With MGGAC, we obtain for La3Bi2Te (Immm) an electronic DOS in a window of about ±0.4 eV centered on the Fermi energy of 0.381 states/eV per atom.
Calculations on Ag1 Cl8 Cu1 (No. 5) with r2SCAN+rVV10 yield an electronic DOS in a window of about ±0.4 eV centered on the Fermi energy of 0.432 states/eV per atom.
Calculations on Sn<sub>Ga</sub> (11-fold site) in Ga5 Y1 Zn1 (No. 123) (1 out of 20) with optPBE-vdW (remark: doubtful: it includes the strain energy of another functional's geometry) yield a ΔE<sub>sub</sub> of 0.4 eV.
Calculations on Sn substituting for Si in Mn2Ni3Si (P63/mmc) (1 in 6) with LDA yield an electronic DOS in a window of about ±0.4 eV centered on the Fermi energy of 0.760 states/eV per atom, a spin polarization near E<sub>F</sub> of -28.54 %, a total spin moment m<sub>s</sub> of the cell of 48.49 μ_B and a highest spin magnetic moment among all atomic sites of 3.587 μ_B.
Calculations on Ag4 Ge1 S6 Si1 (No. 4) with HSE06 yield a formation energy from the elements of -0.4 eV atom⁻¹.
Calculations on the (100) Au1 Sn1 surface (No. 62) (13.0 Å slab) with HISS yield a work function φ of 4.6 eV.
With MACE-MPA-0 (machine-learned potential), we obtain for Ag<sub>Au</sub> (site 4 of 4) in Au9 Cu1 In2 (No. 123) (1 out of 18) a ΔE<sub>sub</sub> of 0.0 eV.
Calculations on a sheet of Mo2S2SeTe with GGA-PBEsol (remark: doubtful) yield an electron affinity χ of 3.6 eV.